Calculations on Al4GaInPd4 (C2/m) (at 6 GPa) with r2SCAN (remark: without LO-TO splitting) yield an ω_max(Γ) of 359 cm^-1.

With PBEsol, we obtain for orthorhombic CsPbBr3 (Pnma) (+1.6% uniaxial strain along [010], other dimensions held) (remark: without LO-TO splitting) an ω_max(Γ) of 144 cm^-1.

With PET-OMat-S (machine-learned potential), we obtain for Mn2FeIn (F-43m) (on the lattice of Mn2FeAl) (remark: without LO-TO splitting) an ω_max(Γ) of 327 cm^-1.

Calculations on Ag3PS4 (Pmn21) with r2SCAN (remark: without LO-TO splitting) yield an ω_max(Γ) of 533 cm^-1.

Calculations on Al3As5BGa (R3m) (-2.25% biaxial (0001) strain at constant perpendicular cell length) with PET-OMat-S (machine-learned potential) (remark: without LO-TO splitting) yield an ω_max(Γ) of 637 cm^-1.

Calculations on Co3TaTi4 (P4/mmm) with r2SCAN (remark: without LO-TO splitting) yield an ω_max(Γ) of 321 cm^-1.

Calculations on Sc3NiCu2 (Cmmm) (+3% biaxial strain in the (001) plane, other dimensions held) with r2SCAN (remark: without LO-TO splitting) yield an ω_max(Γ) of 220 cm^-1.

With PBEsol, we obtain for Cs2S3TeY2 (P3m1) (remark: without LO-TO splitting) an ω_max(Γ) of 280 cm^-1.

With PBEsol, we obtain for CuF6LiSr (P312) (uniaxial strain ε = +2.25% along [1-100]) (remark: without LO-TO splitting) an ω_max(Γ) of 494 cm^-1.

Calculations on Ta4WCr (P4/mmm) with PBEsol (remark: without LO-TO splitting) yield an ω_max(Γ) of 237 cm^-1.

Calculations on Al3AsP2 (I-4m2) (under biaxial strain of +1% in the (001) plane) with PBEsol (remark: without LO-TO splitting) yield an ω_max(Γ) of 429 cm^-1.

With PBEsol, we obtain for CsGaTe2 (C2/c) (remark: without LO-TO splitting) an ω_max(Γ) of 228 cm^-1.

Calculations on BrI2InPb (Cm) with PET-MAD-S 1.6 (machine-learned potential) (remark: without LO-TO splitting) yield an ω_max(Γ) of 130 cm^-1.

With r2SCAN, we obtain for Heusler Au2InZr (remark: without LO-TO splitting) an ω_max(Γ) of 132 cm^-1.

Calculations on F3Li3MoO3 (R3) with PBEsol (remark: without LO-TO splitting) yield an ω_max(Γ) of 918 cm^-1.

Calculations on AsPSiZn (I212121) with PBEsol (remark: without LO-TO splitting) yield an ω_max(Γ) of 459 cm^-1.